DFT results

polar orthorhombic hafnia (space group Pca2₁, no. 29), defect pair of Si substituting for Hf and an O self-interstitial, C1 geometry, q = +1
functional: PBEsol at r2SCAN's lattice
d(O–O) at the defect: 1.348 Å
average distance between the defect Si atom and 3 neighboring O atoms: 1.775 Å